DFT results

| compound | symmetry | system | method | result |
|---|---|---|---|---|
| KCdGeAs2 | P-1 | - | r2SCAN+rVV10 | shear modulus μ 18 GPa; Young's modulus 46 GPa |
| cubic ZrOS | - | - | r2SCANh | net spin moment 0.0 μB/atom |
| Ti<sub>2</sub>CoAl<sub>8</sub> (001) surface | P4/mmm | NSP calculation | DFT-r2SCAN | γ<sub>surf</sub> 1.6 J/m² |
| Sc<sub>3</sub>Al<sub>5</sub>O<sub>12</sub> | Ia-3d | - | r2SCAN0 | static ε<sub>r</sub> 15 |